{"formula": "w-AlN", "case": "Be_Al-Zn_Al pair, charge +1, spin 3/2, about Cs symmetry, nucleus: Al with 4 N at 1.87 to 1.89 Å, 1.89 Å from the atom with the most spin", "xc": "PBEsol on HSE06 geometries", "remark": "a lower, rearranged state exists; a state with opposed spins is lower; the ground state is unsure; not a gapped ground state in this method; the isotropic part lacks core polarization", "isotropic hyperfine parameter a for ²⁷Al [MHz]": -6.17, "²⁷Al dipolar hyperfine coupling b (A_∥ = a_iso + 2b) [MHz]": 0.24}